Crystal & Symmetry & System & Theory & Result \\
\hline
KAgNa2Ti2O6 & C2 & - & DFT-PBEsol & hole mass (harmonic mean over directions) 2.012 m_e \\
rhombohedral Ca1 Sb2 Zr1(11$\bar{2}$0) surface & R$\bar{3}$m, rhombohedral & 8.4 Å thick film & DFT-PBE & mean distance to the nearest neighbour 2.911 Å; distance between the film's outermost nuclei 6.828 Å; shortest distance between two atoms 2.793 Å \\